* triclinic Y3RhGe3 (P-1, #2), arsenic on the germanium site (next to 1 Ge, 3 Rh and 5 Y), 1/12 substitution: DFT (r2SCAN) density of states within about 0.4 eV of the Fermi level 0.499 states/eV per atom
* monoclinic ZrSnS2Se2 (C2/m, #12), chlorine on the selenium site (next to 1 Sn and 2 Zr), 1/8 substitution: MACE-MPA-0+D3(BJ) (machine-learned potential) substitution energy -1.39 eV
* tetragonal Hf2IrSi2(100) surface (P4/mbm, #127), thickness t = 9.3 Å: rev-vdW-DF2 (remark: doubtful: it includes the strain energy of another functional's geometry) surface energy 2.25 J/m2
* monoclinic Cd5Zn3Se8 (Cm, #8), neutral vacancy on the selenium sublattice (site 8 of 8), relative to the pure elements, supercell of 32 atoms: DFT (PBEsol) formation energy 2.67 eV
* monoclinic H2MgHgO2F2 (Pm, #6): hybrid DFT (HSE06) calculated band gap 3.05 eV
* tetragonal UOS (P4/nmm, #129): DFT (PBEsol) net magnetic moment 0.64 μB/atom
* CaRuCuSi2, film with its surfaces parallel to the (100) planes, about 8 Å thick, with magnesium in place of the outermost calcium: BLYP calculated band gap 0.00 eV
* monoclinic Ta4MoWO12 (C2/m, #12): DFT (PBEsol) (remark: doubtful) formation energy -2.31 eV/atom
* hexagonal LaGdCd6 (P-6m2, #187): hybrid DFT (HSE06) density of states within about 0.4 eV of the Fermi level 0.486 states/eV per atom, spin polarisation near the Fermi level -4.01 %, largest spin moment on one atom 7.274 μB
* 2H-WTe2, zirconium on the tungsten site, 1/8 substitution: PET-MAD-S 1.6 (machine-learned potential) (remark: doubtful: it includes the strain energy of another functional's geometry) substitution energy -2.40 eV
* tetragonal Ca4Mg (P-421c, #114): MVS density of states within about 0.2 eV of the Fermi level 0.886 states/eV per atom
* tetragonal RhCu8 (I4/mmm, #139): hybrid DFT (HSE06) volume 12.2 Å³/atom